r²SCAN run on TiNiRuPt (space group Pmmm) finished: resistivity times mean free path along worst axis = 12.3 ×10⁻¹⁶ Ω m², spin polarisation of current = -7 %
r²SCAN run on Pd3GaSb (space group P21/m) finished: resistivity times mean free path along worst axis = 25.3 ×10⁻¹⁶ Ω m²
r²SCAN run on ScCoRh2Ga4 (space group R-3m) finished: resistivity times mean free path along worst axis = 65.0 ×10⁻¹⁶ Ω m²
r²SCAN run on La2Pd4SnGe3 (space group P-4m2) finished: resistivity times mean free path along worst axis = 23.1 ×10⁻¹⁶ Ω m²